{"formula": "Ag2MnPbTe4", "sg": "I-42m, tetragonal", "xc": "r²SCAN", "V/N [Å³ per atom]": 34}
{"formula": "PbRuF6", "sg": "R-3, rhombohedral", "xc": "SevenNet-0 (machine-learned potential)", "V/N [Å³ per atom]": 18}
{"formula": "ZrTa5Pt2", "sg": "P-4m2, tetragonal", "xc": "MACE-MPA-0 (machine-learned potential)", "bulk modulus B [GPa]": 245}
{"formula": "Sb2S3", "sg": "P2_1/c, monoclinic", "case": "+1.6% (010) biaxial strain", "xc": "rVV10", "lowest q = 0 optical phonon frequency ν_opt (minus sign if imaginary) [cm-1]": 26.52}
{"formula": "LiTlZrF6", "sg": "P312", "case": "-3% biaxial strain in the (0001) plane", "xc": "MACE-MPA-0 (machine-learned potential)", "V/N [Å³ per atom]": 18}
{"formula": "InCuSb", "sg": "F-43m, cubic", "case": "same cell size and shape as AgCuSb", "xc": "r²SCAN", "mean NN distance [angstrom]": 2.667, "mean distance between the indium site and the 4 closest atoms [angstrom]": 2.667}
{"formula": "Hf2Ge", "sg": "I4/mcm, tetragonal", "xc": "GGA-PBEsol", "formation energy [eV atom⁻¹]": -0.7}
{"formula": "Ta2CrCu", "sg": "Fm-3m, cubic", "xc": "LAK", "V/N [Å³ per atom]": 15}